Computed values

crystal	space group	case	method	volume [Å³ per atom]
Na4WO5	I4	-	GGA-PBEsol	12.6
HfNi2Al5	I4/mmm, No. 139	-	SG4	14.3
BaSr5ZrO8	Immm, No. 71	-	GGA-PBEsol	17.7
Pt2Pd5	C2/m	+2% biaxial strain in the (001) plane	GGA-PBEsol	14.8
C3HBrTe3	P21/c	at 4 GPa	r2SCAN+D3(BJ)	19.8
B2PN	P-6m2, No. 187	ordered Pmm2 structure with 0% unlike-atom pairs	rev-vdW-DF2	12.2
orthorhombic SrCuO2	-	uniaxial [001] strain of -1.2%	r²SCAN	14.2
Pt2NiAgCo8	P2/m, No. 10	-	r²SCAN	12.3